Computed values

r²SCAN+rVV10 predicts that a w-Al0.67Sc0.33N(0001) capacitor (Al(111) electrodes, shorted, V = 0) (8 cation planes thick, ordered alloy with zigzag chains of the rarer cation, fcc Al strained to fit the film, abrupt single-domain model, with 1/3 O added for each outermost cation at its top interface, polarized away from the top interface, planes counted from the interface that the polarization points away from) (remark: not checked against measurements; an electrode reconstructed) has a mean Bader charge per cation in cation plane 1 of 2.23 e, a mean Bader charge per cation in cation plane 2 of 2.23 e, a mean Bader charge per cation in cation plane 3 of 2.23 e, a mean Bader charge per cation in cation plane 4 of 2.23 e, a mean Bader charge per cation in cation plane 5 of 2.23 e and a mean Bader charge per cation in cation plane 6 of 2.23 e.
r²SCAN+rVV10 predicts that a shorted capacitor of polar (Pca21) Hf0.5Zr0.5O2 (001) between Mo(110) electrodes (8 cation planes thick, ordered alloy, bcc Mo strained to fit the film, abrupt single-domain model, polarization counted from cubic fluorite, with 1/2 O removed and 1/2 F added for each outermost cation at its top interface, polarized away from the top interface, planes counted from the interface that the polarization points away from) (remark: not checked against measurements) has a mean Bader charge per cation in cation plane 1 of 2.44 e, a mean Bader charge per cation in cation plane 2 of 2.67 e, a mean Bader charge per cation in cation plane 3 of 2.67 e, a mean Bader charge per cation in cation plane 4 of 2.67 e, a mean Bader charge per cation in cation plane 5 of 2.67 e and a mean Bader charge per cation in cation plane 6 of 2.67 e.